According to GGA-PBEsol, LaYPdZn in Amm2 has an average DOS within approximately ±0.2 eV of the Fermi level of 1.018 states/eV per atom, a ⟨vF⟩ of 2.649 10⁵ m/s, a Voigt–Reuss–Hill shear modulus of 16.29 GPa, a Young's modulus (Voigt–Reuss–Hill average) of 45.15 GPa, a ħω_p (directional average) of 3.352 eV and a ρ0λ averaged over transport directions of 15.06 10⁻¹⁶ Ω m².
At the EV93 level, Ca2InPN4 in Pmn21 shows a directional harmonic mean hole mass ⟨1/mh*⟩⁻¹ of 2.328 m_e.
According to GGA-PBEsol, Rb₅Li₃O₄ in P-43m has an E_form of -0.94 eV per atom.
At the r²SCAN level, Ga₃AlN₄ in I-42m shows an a-axis lattice constant of 4.472 Å, a cell length c of 8.936 Å, a ρ of 5.430 g/cc, a mean nearest-neighbour distance of 1.912 Å, a minimum first-shell coordination distance d_min of Al of 1.887 Å and a longest Al bond length in the first coordination shell of 1.887 Å.